Simulation summary

Ta2V2CN3 (space group P3m1, No. 156) / PET-OMat-S (machine-learned potential) / bulk modulus B 207 GPa
barium nickel fluoride (Ba2NiF6) (space group P-3m1, No. 164), (0001) facet, 9.0 Å thick film / LDA+U / magnetic moment per atom 0.2 Bohr magnetons per atom